Simulation summary

Task: estimate the PBEsol on r2SCAN+rVV10 geometries result for a free-standing (001) film of 6 cation layers cut from polar orthorhombic (Pca21) HfO2 (polar axis c, 1×2 cell, with 2 × (OH⁻ added on the positive face and H⁺ added on the negative face) per 52 Å² cell) (remark: not checked against measurements; rough, as the bare film leaves this phase).
Answer: energy of reaction of the pristine film with H2O, per charge pair formed on its faces (negative if exothermic) -1.004 eV